Simulation summary

Compound & System & Method & Remark & Result \\
\hline
bare Ta(110) surface & reaction TiCl3* → TiCl2* + Cl* (further dissociation; following TiCl4 → TiCl3* + Cl*; the grafted Ti is bonded to four Ta of the surface), 1.23 nm² cell & RPBE//r2SCAN+rVV10 & not checked against measurements & energy of the products relative to the reactants 0.35 eV; ΔE$_r$ to the product at the lowest-energy site found -0.04 eV \\
HfCp(NMe2)3 adsorbed on bare Al (111) & coverage 0.91 per nm², intact & r2SCAN+rVV10 & - & shortest interfacial N-Al bond, adsorbate N to substrate Al 2.06 angstrom; largest Hf-N bond length change upon adsorption 0.234 angstrom; largest Hf-C bond length change upon adsorption -0.062 angstrom; largest C-N bond length change upon adsorption 0.039 angstrom \\
[Bi(C$_2$H$_4$NO$_2$)$_2$(H$_2$O)$_3$]⁺ cation in water & roughly pentagonal bipyramidal, singlet, ligand bound by 2 amine N and 2 carboxyl O; ligand, in any protonation state: glycinate & ωB97M-V/SMD//B3LYP-D4 with no outer waters & - & partial charge on Bi from IAO population analysis 1.71 e; mean intrinsic atomic orbital charge per glycinate ligand -0.48 e; mean IAO partial charge on the H₂O ligands 0.08 e; most positive IAO partial charge among the hydrogen atoms 0.426 e \\
Pt(CH$_2$)(CH$_3$)(CO)$_2$ + OH abstraction channel of the gas-phase O + Pt(CH$_3$)$_2$(CO)$_2$ reaction & - & PBE0-D3(BJ)//ωB97X-D3(BJ) & the same calculation in ωB97M-V missed its lab check on activation energies & transition-state enthalpy relative to the separated reactants at 298 K for the triplet pathway -11.0 kJ/mol \\
Pd(111) with 1.0 Cl per nm² on its terrace & etch step *Pd + *Cl → PdCl(g) (the Pd is an adatom, and takes Cl from the terrace), 1.05 nm² cell & transition-state theory on rev-vdW-DF2//r2SCAN+rVV10 & not checked against measurements; its electronic state is in doubt; the products lie above the transition state; the saddle may be that of another motion & log10(k/s⁻¹) for barrier crossing at 25 °C 11.1; log10(k/s⁻¹) for barrier crossing at 250 °C 11.6; log10(k/s⁻¹) for barrier crossing at 600 °C 11.9 \\
clean RuAl(110) surface with an adsorbed Ta_3 cluster & lowest form found, unreacted with the surface & r2SCAN+rVV10 & this method missed its lab check; the program warned about an electronic state; the slab's magnetism may be an artefact & cluster binding energy per atom vs. separated adatoms on the surface (positive = bound) -0.08 eV; energy cost of splitting off one atom as an isolated adatom 0.29 eV; energy per metal atom referenced to the bulk phase of the metal 0.84 eV; cluster binding energy per atom with respect to atoms in vacuum (> 0 if bound) 7.46 eV \\
bare TiN(100) & N atom (in C2H6N; bonded to 2 C, and to Ti of the surface) of the adsorbed product of the step Sn(NMe2)4 → Sn(NMe2)3* + NMe2*, coverage 0.86 per nm² & r2SCAN ΔSCF on r2SCAN+rVV10 geometries & not checked against measurements; the product may have lower forms & ΔE$_B$(N 1s), initial-state part (vs. N bound to 2 C and Sn in gas-phase Sn(NMe2)4, adsorbate-free surface WF added) -0.72 eV \\
dissociation of Si$_2$H$_6$* into SiH$_3$SiH$_2$* and H* on the Si-terminated NiSi$_2$(111) surface precovered with 15.6 Si atoms/nm² & 1.15 nm² cell & harmonic transition-state theory on RPBE//rev-vdW-DF2 & the reactant is unbound in this method, so this means little & decadic logarithm of the forward rate coefficient in s⁻¹ at 200 °C 4.2; decadic logarithm of the forward rate coefficient in s⁻¹ at 300 °C 5.6; decadic logarithm of the forward rate coefficient in s⁻¹ at 400 °C 6.6 \\
splitting of surface-bound SiH$_2$OH into surface-bound SiHOH and one hydrogen adatom on the molybdenum/silicon-terminated (110) face of tetragonal MoSi$_2$ & - & r2SCAN+rVV10//rev-vdW-DF2 & the same calculation in rev-vdW-DF2 missed its lab check & E$_a$ from the adsorbed reactant 0.87 eV \\
aqueous-phase [Ca(C$_5$H$_7$O$_2$)(OH)(H$_2$O)$_3$] & distorted octahedral, singlet, ligand bound by 2 carbonyl O; ligand, in any protonation state: acetylacetonate & ωB97M-V/SMD//B3LYP-D4 with no outer waters & - & partial charge on Ca from IAO population analysis 1.76 e; intrinsic atomic orbital charge on the acetylacetonate ligand -0.91 e; mean IAO partial charge on the H₂O ligands 0.03 e; hydroxo ligand charge q(OH) from IAO population analysis -0.94 e; most positive IAO partial charge among the hydrogen atoms 0.428 e \\
amorphous In-Ga-Zn-O (In:Ga:Zn = 1:3:6) & O atom (bonded to 2 Ga and 1 Zn; 3.04 Å from the defect) at an O vacancy (charge 0; the missing O was bonded to 1 Ga and 3 Zn; nearest metals Ga at 1.6 Å, Zn at 1.6 Å, Zn at 2.1 Å, Zn at 2.4 Å and Ga at 3.4 Å) & LAK on r2SCAN geometries & such values missed their lab check; a learned potential made the glass & electric quadrupole coupling constant C_Q of the O-17 nucleus 4.86 MHz \\
amorphous In-Ga-Zn-O (In:Ga:Zn = 5:1:3) & O atom (neighbours Zn at 1.93 Å (which has 3 O), Zn at 2.05 Å (5 O), Ga at 2.06 Å (5 O), In at 2.19 Å (5 O); 2.49 Å from the defect) at an O vacancy holding one H (charge +1; as H on metal; the missing O was bonded to 1 In, 1 Ga and 1 Zn; nearest metals Ga at 1.7 Å, Zn at 1.8 Å, In at 2.3 Å, Zn at 3.4 Å and In at 3.5 Å) & r²SCAN & not checked against measurements; a learned potential made the glass; without the cell's charged background, about 0.2 eV higher per unit of positive charge; with the core hole its sign may differ & ΔE$_B$(O 1s, initial state) with respect to the pristine-film O average 0.21 eV; initial-state contribution to the O 1s binding energy shift, referenced to the same atom with no defect present 0.41 eV \\
pristine Ir(111) & ordered monolayer of the phosphonic acid C2H7O3P (R-PO(OH)2 → RPO3H* + ½ H2, R = ethyl) & optB88-vdW on rev-vdW-DF2 geometries & not checked against measurements; a thicker slab probably binds a little more strongly; a small difference, which magnifies errors & differential reaction energy per molecule from 3.93 to 4.49 molecules/nm² (negative = favorable) -1.1 eV; differential reaction energy per molecule from 4.49 to 5.24 molecules/nm² (negative = favorable) -1.3 eV \\
bare Nb(110) & ordered monolayer of the carboxylic acid C13H26O2 (R-COOH → RCOO* + ½ H2, R = dodecyl), 4.34 molecules per nm², 1 per cell & rev-vdW-DF2 & a carboxylate has bent over, and binds through its carbon too & total number of gauche linkages in the tails 0 per cell; average number of bonds between adsorbate and surface, N$_b$ 9 per molecule; average O–Nb bond length (molecule–surface) 2.31 angstrom; average C–Nb bond length (molecule–surface) 2.50 angstrom \\
transition state of the gas-phase reaction Hf(CH3O)(MeCp)2(CH3) + cyclo[NHSiH2NHSiH2] → Hf(NHSiH2NHSiH2(cyclo[C(CH3)CHCHCHCH]))(CH3O)(MeCp)(CH3) & singlet path; second reactant: a molecular model of a silazane ring of two Si; surface modeled: silicon nitride & ωB97X-D3(BJ) & another of the model's groups binds in the highest saddle, which may lie too low & length of the forming Si–C bond 2.21 angstrom; Mayer bond order of the forming Si-C bond 0.53 \\
reaction Ru(chd)(CO)3(g) + O3(g) → Ru(s) + C6H6(g) + 3 CO2(g) + H2(g) & chd: 1,3-cyclohexadiene & ωB97M(2) with measured sublimation enthalpies & the same calculation in ωB97M-V missed its lab check & enthalpy change of the reaction at 298 K -8.57 eV \\
amorphous In-Zn-O with In:Zn = 1:5 & In atom (neighbours O at 2.13, 2.14, 2.17, 2.18, 2.19 and 2.23 Å; nearest metal Zn at 2.87 Å), defect-free, quenched sample 3 & r2SCAN ΔSCF & not checked against measurements; a learned potential made the glass & core-electron binding energy shift ΔCEBE of In 3d from the In mean in the defect-free film -0.52 eV \\
bare MgO(100) & ordered monolayer of the thiol C6H6S (R-SH → RS* + H*, R = phenyl, H* on a surface anion), 3.79 molecules per nm², 2 per cell & r2SCAN+rVV10 on rev-vdW-DF2 geometries & not checked against measurements; protons moved, so the layer isn't quite the equation's product & SAM formation energy per molecule vs the unfunctionalized surface and gas-phase precursor (negative if exothermic) -0.98 eV \\
(001)-oriented polar orthorhombic Hf$_{0.5}$Zr$_{0.5}$O$_2$ (space group Pca2_1) between short-circuited (110)-oriented palladium electrodes & 8 cation planes thick, ordered alloy, fcc Pd strained to fit the film, abrupt single-domain model, polarization counted from cubic fluorite & PBEsol on r2SCAN+rVV10 geometries & the same calculation in HSE06 missed its lab check; an electrode reconstructed & electron Schottky barrier height with polarization pointing away from the interface 2.22 eV; electron barrier height for polarization directed toward the interface 2.71 eV; hole SBH at the interface on the tail side of the polarization vector 1.82 eV; E$_F$ − E$_V$ at the interface that the polarisation points towards 1.33 eV \\
m-HfO$_2$(001) between two Ti$_3$AlC(001) contacts & O atom (bonded to 2 Hf at 1.92 to 2.12 Å and 1 Mg at 1.95 Å; bonded to the added Mg; 3.4 Å into the monoclinic HfO2(001) from the electrode's outer plane) at Mg on Hf's site (2.9 Å into the monoclinic HfO2(001) from the electrode's outer plane) in a stack & r2SCAN ΔSCF & atoms' shifts narrowly missed their lab check; one small model of the interface; the stack's own moments are left out; the oxide's binding energies are probably too high & O 1s CEBE (zero at E$_F$, scale calibrated to one measured line) 531.06 eV \\
α-cristobalite SiO$_2$(101) slab bearing 4.9 single silanols (≡Si-OH) per square nanometer of surface & those unreacted O-H bonds that were held in place (4 per cell) around the step Hf-O-H* + SiCl4 → Hf-O-SiCl3* + HCl (earlier: HfCl4 binds at O-H and loses Cl as HCl, then H2O replaces the grafted group's Cl with OH, releasing HCl (three times)), 1.6 nm² cell & finite-field PBEsol & not checked against measurements; another conformer than in r2SCAN+rVV10; the product may have lower forms; each bond is taken as a local mode & post-reaction IR intensity summed over their stretching modes, with the field perpendicular to the surface 34 km/mol \\
Si0.5Ge0.5(100)-(2×1), with one Cl on each dimer atom & O atom (bonded to O, and to Si of the surface; O-O 1.51 Å, O-surface Si 1.76 Å) of intact adsorbed O2, coverage 0.82 per nm² & r2SCAN ΔSCF on r2SCAN+rVV10 geometries & one random arrangement of the alloy; at best metastable, as a reacted form is lower; a bond of the surface opens; less sure, as electrons probably drifted into a level that the hole pulls down & binding energy E$_b$ of the oxygen 1s level with respect to the vacuum level of the surface without adsorbates (calibrated to one measured line) 536.92 eV \\
clean m-HfO$_2$(001) & surface Hf atom (bonded to 5 O, and to O and F of the adsorbate; 1.2 Å below the adsorbate-free surface's top heavy atom) beside reacted hexafluoroacetylacetone (enol) (split into C5HF6O2 (on Hf and O) and H (on O)), coverage 0.95 per nm² & r2SCAN on r2SCAN+rVV10 geometries & the surface is metastable, as it has a lower form; other products may be lower & Bader charge on Hf in the ground state 2.64 e; Hf Bader charge (core-hole state, incl. hole charge) 2.79 e \\
thermal ALD of NiSi onto the (111) surface of NiSi, Ni/Si-terminated, from bis(ethylcyclopentadienyl)nickel(II), SiH$_4$ and H$_2$ in sequence & doses: 10 Pa for 2 s then 100 Pa for 10 s then 100 Pa for 10 s, with 5 s purges & a mean-field microkinetic model on optB88-vdW//rev-vdW-DF2 (worse than guessing on published processes) & this model missed its lab check; growth from the precursor alone may be false; the model has no sink for the precursor's carbon, so any that stays limits growth; self-limited growth, with solid SiC favoured & net Ni GPC at 200 °C 7.2 atoms/nm²; net Si GPC at 200 °C 9.2 atoms/nm² \\
hydroxylated α-Al$_2$O$_3$(0001) (15.3 bridging OH/nm²) & surface O atom (bonded to H and 2 Al, and to Mg of the adsorbate; donating 2 H bonds to O; level with the adsorbate-free surface's top heavy atom; one of 3 alike) beside intact adsorbed MgCp2, coverage 0.73 per nm² & r2SCAN+rVV10 & partly dissociated, with a bond stretched by over 18% & d(O–H) 0.98 angstrom; smallest bond length d(O–Al) 1.86 angstrom; d$_{max}$(O–Al) 1.97 angstrom; O(surface)-Mg(adsorbate) bond distance 2.08 angstrom; shortest H···acceptor distance for H-bonds donated to O 2.06 angstrom \\
GaN(0001) with three F for every four top Ga atoms & ligand transfer F* + TiCl4 → Cl* + TiFCl3, which hands Cl to a top Ga atom (originally bonded to 3 N and 3 F), 1.40 nm² cell & HSE06-D3(BJ)//r2SCAN+rVV10 & r2SCAN+rVV10 missed its lab check on barriers; a higher saddle may lie on the way; a lower path may exist; a more strongly bound state lies off this path; other bonds change too; the polar slab has an unscreened field; the saddle may be that of another motion & overall barrier including desorption (largest rise from any state to a later one) 2.05 eV \\
Ni(CH$_3$CH(CH$_3$)NCHCHNC(CH$_3$)CH$_3$)* → Ni* + CH$_3$CH(CH$_3$)NCHCHNC(CH$_3$)CH$_3$* on the Al-terminated Ni$_2$Al$_3$(10$\bar{1}$1) surface & - & harmonic transition-state theory on RPBE//rev-vdW-DF2 & - & decadic logarithm of the forward rate coefficient in s⁻¹ at 200 °C 6.5; decadic logarithm of the forward rate coefficient in s⁻¹ at 300 °C 7.6; decadic logarithm of the forward rate coefficient in s⁻¹ at 400 °C 8.3; lg(k$_{rev}$/s⁻¹) at 300 °C, site-normalised, unit coverages 3.0 \\
polar orthorhombic (space group No. 29) ZrO$_2$ with Sr on 3.12% of cation sites, compensating V_O on 1.56% and uncompensated V_O on 3.12% of O sites & stress-free, one quasi-random Zr31SrO61 cell, single domain, axis 1 the long one and 3 along the polarization as counted from fluorite & HSE & not checked against measurements & elastic constant C$_{11}$ 325 GPa; elastic constant C$_{22}$ 368 GPa; elastic constant C$_{33}$ 366 GPa; elastic constant C$_{23}$ 124 GPa; elastic constant C$_{13}$ 101 GPa; elastic constant C$_{12}$ 128 GPa \\
AlH$_3$(N(CH$_3$)$_3$)(a) → AlH$_3$(a) + N(CH$_3$)$_3$(a) over Mo (110) at an Al precoverage of 14.3 per nm² & 1.12 nm² cell & harmonic transition-state theory on optB88-vdW//rev-vdW-DF2 & the same calculation in rev-vdW-DF2 missed its lab check on clean surfaces' barriers; may be too fast, as any rise to the separated fragments isn't counted & decadic logarithm of the forward rate coefficient in s⁻¹ at 200 °C 7.7; decadic logarithm of the forward rate coefficient in s⁻¹ at 300 °C 8.8; decadic logarithm of the forward rate coefficient in s⁻¹ at 400 °C 9.6; log₁₀ of the surface reaction probability per collision from the gas phase at 300 °C 0.0 \\
AlInS$_2$Se in a single α-In$_2$Se$_3$-type layer with bottom-up stacking S, Al, Se, In, S & relaxed from a polar start, fourfold metal below and sixfold above & GGA-PBEsol & not checked against measurements; another form is lower than the polar one & calculated E$_g$ 1.05 eV \\
metathesis reaction Ta(CH$_3$)F$_4$ + Al(CH$_3$)$_3$ → Ta(CH$_3$)$_2$F$_3$ + Al(CH$_3$)$_2$F in the gas phase & - & PW6B95-D3(BJ)//ωB97X-D3(BJ) & not checked against measurements & ΔH$_r$(T = 298 K) -22.5 kJ/mol \\
wurtzite Al$_{0.67}$Sc$_{0.33}$N containing 16.7 at.% yttrium relative to total cations & (0001) film at +2% biaxial strain, one quasi-random Al24Sc16Y8N48 cell, lowest unconstrained path found for polarization reversal in 48 formula units & GGA-PBEsol & not checked against measurements & polarization reversal barrier 24.9 meV per formula unit \\